Calculated properties

Q: What does anisotropic Eliashberg theory in PBEsol give for L12-ordered Au3Cu?
A: The critical temperature within the anisotropic Migdal–Eliashberg formalism is 0.0 K.